Computed values

Pb8S2Se3Te3 in Pmm2 | r²SCAN+rVV10 (remark: doubtful) | direction-averaged hole mass m_h (harmonic mean) 0.408 m0